First-principles data

Within r2SCAN+rVV10 on rescaled rev-vdW-DF2 geometries, Zr in place of one Ti atom in the top plane of the Ti(0001) surface (remark: the same calculation in rev-vdW-DF2 missed its lab check on pure metals; magnetic, but relaxed without spin) is found to have an E_f(Zr_Ti) with respect to solid Zr and Ti of -0.24 eV and a segregation energy ΔE_seg referenced to a like site 4.5 Å beneath the surface (negative values favour this site) of -0.46 eV.
Sc in place of one Si atom 4.2 Å below the Si-terminated MnP-type RhSi(011) surface (axes b < a < c) was studied in r2SCAN+rVV10 on rescaled rev-vdW-DF2 geometries (remark: the same calculation in rev-vdW-DF2 missed its lab check on pure metals), where its E_f(Sc_Si) with respect to solid Sc and Si equals 1.08 eV.
one niobium atom incorporated substitutionally on the silicon sublattice of TiSi2 (C54 phase) 2.8 Å below the Si/Ti-terminated (131) surface (a < b < c setting) was studied in r2SCAN+rVV10 on rescaled rev-vdW-DF2 geometries (remark: the same calculation in rev-vdW-DF2 missed its lab check on pure metals), where its E_f(Nb_Si) with respect to solid Nb and Si equals 1.10 eV and its segregation energy ΔE_seg referenced to a like site 4.6 Å beneath the surface (negative values favour this site) equals -0.37 eV.
the N-terminated (10-11) surface of epsilon-phase TaN containing one Mg-on-Ta point defect at a depth of 3.7 Å was studied in rev-vdW-DF2 (remark: this method missed its lab check on pure metals), where its E_f(Mg_Ta) with respect to solid Mg and Ta equals 1.28 eV.
Within r2SCAN+rVV10 on rescaled rev-vdW-DF2 geometries, one gallium atom incorporated on the nickel sublattice of NiSi at 3.3 Å below the Ni/Si-terminated (010) face (indices refer to a cell with b < a < c) (remark: the same calculation in rev-vdW-DF2 missed its lab check on pure metals) is found to have a reaction energy for substituting Ga for Ni, consuming GaH3(g) and releasing 3/2 H2(g) and ferromagnetic Ni(s) of 0.88 eV and a segregation energy ΔE_seg referenced to a like site 5.0 Å beneath the surface (negative values favour this site) of -0.10 eV.
Within r2SCAN+rVV10 on rescaled rev-vdW-DF2 geometries, a single Ti-for-Zr substitution 1.1 Å under the terminating Si plane of ZrSi2(021) (axis convention c < a < b) (remark: the same calculation in rev-vdW-DF2 missed its lab check on pure metals) is found to have an E_f(Ti_Zr) with respect to solid Ti and Zr of 0.56 eV and a segregation energy ΔE_seg referenced to a like site 4.6 Å beneath the surface (negative values favour this site) of -0.03 eV.
Within RPBE on rescaled rev-vdW-DF2 geometries, Br in place of one Ni atom 5.2 Å below the ferromagnetic Ni(100) surface (remark: the same calculation in rev-vdW-DF2 missed its lab check on pure metals) is found to have a substitutional defect formation energy E_f (Br source: gaseous HBr − ½ H2, Ni sink: ferromagnetic solid Ni) of 3.17 eV.
substitutional Zn on the Ni site in amorphous Ni50Ta50 (average over sites) was studied in RPBE on r2SCAN geometries (remark: not checked against measurements; a learned potential made the glass; only 2 sites gave a value), where its E_sub with μ_Zn and μ_Ni set to the bulk elements equals 0.63 eV.